Crystal; Symmetry; System; Theory; Remark; Result
BaRhIrSn2; I-4m2; K substituting for Ba, 1 in 5; HSE06; -; ΔE_sub 1.53 eV
hexagonal Sc6SiSn2; No. 189; (10-10) facet, t_film = 19.9 Å; LDA; -; calculated bandgap 0.00 eV
tetragonal Sc4SiTe3; No. 139; -; LDA; -; N(E) within ~0.4 eV of EF 0.488 states/eV per atom
orthorhombic Cu2GeS3 (copper germanium sulfide); No. 36; (110) facet, t_film = 11.1 Å; r2SCAN; -; surface energy 0.43 J/m²
trigonal MgPbS3Sn; No. 156; Al_Sn (site 1 of 2), substitution level 1/8; PBEsol; -; ΔE_sub -0.38 eV
rhombohedral Rh3Sr2Zn; No. 166; neutral Rh_Zn, supercell of 24 atoms; PBEsol; -; N(E) within ~0.4 eV of EF 0.829 states/eV per atom
rhombohedral Bi2PtSe; No. 166; (11-20) facet, t_film = 5.9 Å; HISS; -; vacuum work function 4.63 eV
AgZnAsO4; I-4; (100) surface, 7.5 Å film; TASK; -; electron affinity χ 4.12 eV
TiFe2In; P4/mmm; -; r²SCAN+SOC; doubtful; "N(E) within ~0.2 eV of EF 0.798 states/eV per atom; maximum local spin moment 2.237 Bohr magnetons; max. abs. orbital moment on a single atom 0.073 Bohr magnetons"
cubic AlCuPtZr; No. 216; (110) facet, t_film = 8.9 Å; r2SCAN; -; vacuum work function 4.02 eV
tetragonal LaNi2PSn; No. 129; (100) facet, t_film = 6.4 Å; vdW-DF-cx; doubtful: it includes the strain energy of another functional's geometry; surface energy 1.47 J/m²
monoclinic As2Ga6P3Sb; No. 6; neutral V_Ga (site 1 of 6), supercell of 24 atoms; DSH; -; calculated ε(lowest unoccupied) − ε(highest occupied) 0.000 eV
Ti2TaAl3; Cmmm; -; PBEsol+DMFT; -; "max. long-lived d moment (PM state) 0.211 Bohr magnetons; maximum instantaneous local moment of a d shell 1.632 Bohr magnetons; quasiparticle mass enhancement 1.169"
trigonal As2HfMn; No. 164; -; optB88-vdW; doubtful: it includes the strain energy of another functional's geometry; formation energy from the elements -0.52 eV atom⁻¹
Hf2TiSe6; P-31m; sheet, 1 layer; HSE06+D3; -; "mean nearest-neighbour (NN) spacing 2.589 angstrom; thickness excluding van der Waals radii 3.085 angstrom; lattice constant a 6.370 angstrom"
Sc2IrCoGa4; Amm2; (010) surface, 10.2 Å film; r2SCAN; -; "mean nearest-neighbour (NN) spacing 2.510 angstrom; film thickness measured between the outermost atomic centers 8.328 angstrom; closest atom–atom distance 2.381 angstrom"